Compound & Symmetry & Case & Functional & Remark & Result \\
\hline
PdCrO$_2$ & R$\bar{3}$m, #166 & v$_{\mathrm{Pd}}$[0] center, under palladium-rich conditions & r²SCAN+U & - & E$_{form}$ 1.55 eV \\
zinc-blende SiGe & - & (C$_{\mathrm{Si}}$–C$_{\mathrm{Si}}$) defect complex, ordered alloy & DFT (r2SCAN) & C_Si–C_Si can rearrange into a lower defect & relative energy of the most stable configuration found at 5.55 Å separation (q = 0, closest pair set to zero) -0.15 eV \\
Y2OS2 & P21/c & F on S's site, site 4e at 0.18 0.63 0.58 & hybrid DFT (HSE06) & - & charge-state transition level (0/+1) referenced to the VBM 3.48 eV; donor ionization energy (0/+1) 0.10 eV \\
Sr$_2$Cu$_3$(010) slab & Cmcm, #63 & top layer Sr, then Cu & DFT (r2SCAN) & - & surface formation energy 0.35 J m-2 \\